{"formula": "Cu₄W₃MoO₁₆", "sg": "P1, No. 1", "xc": "r²SCAN", "mean atomic volume [Å3/atom]": 11}
{"formula": "HfTi₂Al", "sg": "Cmcm, No. 63", "xc": "r²SCAN", "volume dependence of the magnetic moment, ∂ln m/∂ln V": 9.69, "bulk modulus of elasticity [GPa]": 109}
{"formula": "Na₂CdSnO₄", "sg": "P2/m, No. 10", "xc": "r²SCAN", "electron effective mass at 7° from the normal to the ab plane [m_0]": 0.36, "m_e* perpendicular to that axis [m_0]": 0.30}
{"formula": "HfTi₄Ru", "sg": "C2/m, No. 12", "xc": "r²SCAN", "per-atom electron population of the occupied Hf(5d) states": 3.1, "occupied Hf 5d band centre relative to E_F [eV]": -1.89, "per-atom electron population of the occupied Ti(3d) states": 2.9, "occupied Ti 3d band centre relative to E_F [eV]": -1.48, "per-atom electron population of the occupied Ru(4d) states": 7.4, "occupied Ru 4d band centre relative to E_F [eV]": -2.85}
{"formula": "YCmSe₃", "sg": "Cmcm, No. 63", "xc": "r2SCAN+rVV10", "magnitude of the Cm spin magnetic moment with spin-orbit coupling [μ_B]": 6.60}
{"formula": "TaVRu", "sg": "P4/nmm", "xc": "r²SCAN", "per-atom electron population of the occupied Ta(5d) states": 3.9, "occupied Ta 5d band centre relative to E_F [eV]": -3.03, "per-atom electron population of the occupied V(3d) states": 3.9, "occupied V 3d band centre relative to E_F [eV]": -2.08, "per-atom electron population of the occupied Ru(4d) states": 7.3, "occupied Ru 4d band centre relative to E_F [eV]": -3.41}
{"formula": "Sc5BS4", "sg": "I4/m", "xc": "r²SCAN", "reflectivity at 450 nm [%]": 29, "reflectivity at 550 nm [%]": 33, "reflectivity at 633 nm [%]": 35, "reflectivity at 650 nm [%]": 35}
{"formula": "La₂Ni₃PtP₄", "sg": "P4̄m2, No. 115", "xc": "r²SCAN", "interband contribution to ε_2 at 3 eV": 12, "interband contribution to ε_2 at 5 eV": 11}
{"formula": "KTlCaCl₆", "sg": "P3̄1c, No. 163", "xc": "r2SCAN+rVV10", "average Bader charge of K [e]": 0.88, "average Bader charge of Tl [e]": 1.41, "average Bader charge of Ca [e]": 1.60, "average Bader charge of Cl [e]": -0.65}
{"formula": "C11H9N3O", "sg": "P-1", "xc": "HSE06", "computed band gap [eV]": 3.5}
{"formula": "CaPtZn", "sg": "P6₃/mmc, No. 194", "xc": "r²SCAN", "interband contribution to ε_2 at 3 eV": 9.7, "interband contribution to ε_2 at 5 eV": 3.0}
{"formula": "HfZrCu", "sg": "Cmcm, No. 63", "xc": "r²SCAN", "average Bader volume per Hf atom [Å³]": 20.3, "average Bader volume per Zr atom [Å³]": 17.2, "average Bader volume per Cu atom [Å³]": 19.3}